{"compound": "strontium platinum hydride (SrPtH3)", "space_group": "I4/mcm", "method": "anisotropic Eliashberg theory in PBEsol", "superconducting critical temperature T_c (anisotropic Migdal–Eliashberg) [K]": 1.1}
{"compound": "Th3C2N", "space_group": "P-3m1", "method": "anisotropic Eliashberg theory in PBEsol", "superconducting critical temperature T_c (anisotropic Migdal–Eliashberg) [K]": 10.4}